Formula & Symmetry & System & Method & Defect formation energy of the +1 charge state for E$_F$ at the valence band edge [eV] & Defect formation energy of the 0 charge state for E$_F$ at the valence band edge [eV] & Defect formation energy of the -2 charge state for E$_F$ at the valence band edge [eV] & Defect formation energy of the -3 charge state for E$_F$ at the valence band edge [eV] \\
\hline
AlIn$_3$O$_6$ & R$\bar{3}$ & indium vacancy, in the growth that favours it most & r2SCAN with HSE06 band edges & 4.48 & 5.63 & 9.02 & 11.18 \\